formula	space group	theory	formation energy [eV atom⁻¹]
Pr₃SbSe₃	R3c	r2SCAN+rVV10	-1.98
RbAlGeO4	Pna21	r²SCAN	-2.47
MgLaCsTe₃	Cmcm	r²SCAN	-1.54
Y₂SrPO₂N₃	Fmm2	r²SCAN	-2.26